Compound & System & Theory & Remark & Site-averaged cerium effective coordination number & Average length of the bonds formed by cerium [Å] & Mean net atomic charge of Ce from Bader analysis [e] & Mean Δ(bond vector) far from dopants [Å] \\
\hline
a free-standing (101) film of 6 cation layers cut from tetragonal (P42/nmc) Hf0.5Zr0.5O2 & indexed on a 3.6 × 3.6 × 5.2 Å cell, Hf and Zr in alternate planes, bare, doped with 1 Ce for Hf per 45 Å² cell, dopants in the outermost cation layer & r²SCAN+rVV10 & not checked against measurements & 6.6 & 2.314 & 2.39 & 0.00 \\